ZrCoPt2 (I4/mmm) by r²SCAN -> site moments (Zr) -0.14 μB, site moments (Co) 1.90 μB, site moments (Pt) 0.12 μB
Ba4SnBi (I41/amd) by r²SCAN -> site moments (Ba) 0.05 μB, site moments (Sn) -0.04 μB
Ti5CoNi4 (P4/mmm) by r²SCAN -> site moments (Co) -1.36 μB
BaLaZn2 (P4/mmm) by r²SCAN -> site moments (La) 0.11 μB
Cs5PuO6 (C2/m) by r²SCAN -> site moments (Pu) 1.21 μB
CeNb6Cl18 (R-3) by r2SCAN+U -> site moments (Ce) 1.00 μB, site moments (Nb) -0.08 μB
Tl3CuZn2F9 (C2/m) by r²SCAN -> site moments (Cu) 0.77 μB
VNi15Sb4 (P4/mmm) by r²SCAN -> site moments (V) 0.19 μB
Ti2Mn5FeB2 (P4/mbm) by r²SCAN -> site moments (Ti) -0.90 μB, site moments (Fe) 2.56 μB, site moments (B) -0.19 μB
Ni13Al2 (P-1) by r²SCAN -> site moments (Al) -0.04 μB
Fe2Co5 (C2/m) by r²SCAN -> site moments (Fe) 3.00 μB
CoNi5 (P-6m2) by r²SCAN -> site moments (Co) 2.02 μB
CrFe2PtN (P4/mmm) by r²SCAN -> site moments (Cr) -2.34 μB, site moments (Fe) 2.76 μB, site moments (Pt) 0.26 μB, site moments (N) 0.06 μB
Ni4Rh3Ir (C2/m) by r²SCAN -> site moments (Ir) 0.81 μB
Hf6MnGe2 (P-62m) by r²SCAN -> site moments (Mn) 2.52 μB
NiPd6Pt2 (C2/m) by r²SCAN -> site moments (Ni) 1.25 μB, site moments (Pt) 0.30 μB